DFT results

| Formula | Case | Functional | Result |
|---|---|---|---|
| CFCCHC(CF2)O adsorbed on Al-terminated theta-CuAl2(001) | - | rev-vdW-DF2 | shortest bond from adsorbate O to surface Al 1.90 Å; shortest bond from adsorbate C to surface Al 1.99 Å; O-C bond length within the adsorbate 1.35 Å; longest C-C bond length within the adsorbate 1.48 Å; longest C-F bond length within the adsorbate 1.41 Å |
| EtOH adsorbed on bare α-Al2O3(0001) | undissociated, 0.73 molecules/nm² | r2SCAN+rVV10 | shortest bond from adsorbate O to surface Al 1.90 Å; largest change in C-O bond length on adsorption 0.047 Å; largest change in O-H bond length on adsorption 0.011 Å |
| Ni(dmap)2 adsorbed on Al/Ni-terminated NiAl(110) precovered with 12.2 Al per nm² | 1.64 nm² cell, dmap: 1-dimethylamino-2-propoxide | rev-vdW-DF2 | shortest bond from adsorbate O to surface Al 1.87 Å; C-C bond length within the adsorbate 1.52 Å; longest Ni-O bond length within the adsorbate 1.93 Å; longest C-O bond length within the adsorbate 1.45 Å; longest Ni-N bond length within the adsorbate 1.96 Å; longest C-N bond length within the adsorbate 1.50 Å |